We ran HSE06 on Ge at a substitutional site next to S at a substitutional site in Si (charge +1, spin 1/2, about C3v symmetry, nucleus: Si with 1 S at 2.34 Å and 3 Si at 2.34 to 2.37 Å, 4.19 Å from the atom with the most spin, mean of 3 alike) and found that its net unpaired spin inside the atomic Voronoi polyhedron is 0.039 electrons, its N_p↑ − N_p↓ in the atom's PAW sphere is 0.012 electrons and its N_d↑ − N_d↓ in the atom's PAW sphere is 0.001 electrons. We ran r2SCAN on HSE06 geometries on C on O's site next to Ta on Hf's site in monoclinic HfO2 in P21/c (charge +2, spin 1/2, on the O site with 3 Hf at a mean 2.08 Å, about C1 symmetry, nucleus: Hf with 7 O at 2.03 to 2.24 Å, 3.11 Å from the atom with the most spin) and found that its net unpaired spin inside the atomic Voronoi polyhedron is 0.011 electrons. When a substitutional Y impurity at the Zr site next to H at an interstitial site in ordered Hf0.5Zr0.5O2 in No. 7 (polar orthorhombic phase, Hf and Zr in alternate (001) planes, charge -1, spin 1/2, about C1 symmetry, nucleus: Zr with 7 O at 2.04 to 2.31 Å, 3.55 Å from the atom with the most spin) is calculated with DD-PBE0 on HSE06 geometries (remark: this charge is never the stable one), the net unpaired spin inside the atomic Voronoi polyhedron is 0.009 electrons. When a substitutional Co impurity at the Si site in 3C-SiC (3C polytype, charge -2, spin 3/2, about Td symmetry, nucleus: Co with 4 C at 2.02 Å, part of the defect and with the most spin) is calculated with PBEsol on HSE06 geometries, the net unpaired spin inside the atomic Voronoi polyhedron is 1.424 electrons. We ran DD-PBE0 on HSE06 geometries on Nb on Zr's site next to a vacancy of O in monoclinic ZrO2 in P21/c (charge +2, spin 1/2, on the O site with 3 Zr at a mean 2.09 Å, about C1 symmetry, nucleus: Zr with 7 O at 2.05 to 2.28 Å, 3.4 Å from the atom with the most spin) and found that its net unpaired spin inside the atomic Voronoi polyhedron is 0.006 electrons. When a substitutional Ni impurity at the Si site in zinc-blende Si0.5Ge0.5 (an ordered alloy, charge -2, spin 1, about C3v symmetry, nucleus: Ni with 4 Ge at 2.33 Å, part of the defect and with the most spin) is calculated with PBEsol on HSE06 geometries (remark: not a gapped ground state in this method), the net unpaired spin inside the atomic Voronoi polyhedron is 0.874 electrons. When a substitutional Fe impurity at the Ga site next to a substitutional Zn impurity at the Ga site in beta-Ga2O3 (charge 0, spin 2, on the Ga site with 4 O at a mean 1.84 Å and the Ga site with 6 O at a mean 2.00 Å, about C1 symmetry, nucleus: Fe with 6 O at 1.75 to 2.13 Å, part of the defect and with the most spin) is calculated with DD-PBE0 on HSE06 geometries, the net unpaired spin inside the atomic Voronoi polyhedron is 3.627 electrons.